First-principles data

## amorphous HfO2 with 6.7 F per nm², surface Hf atom (bonded to 7 O, and to F of the adsorbate; 3.8 Å below the adsorbate-free surface's top heavy atom) beside intact adsorbed BF3, coverage 0.84 per nm²
HSE06 ΔSCF on r2SCAN+rVV10 geometries results
remark: its lab check passed, but had no case like this; one small patch, and a learned potential made the glass; the surface is metastable, as it has a lower form; less sure for a transition metal in a compound
Hf 4f7/2 BE shift from the substrate signal: 0.71 eV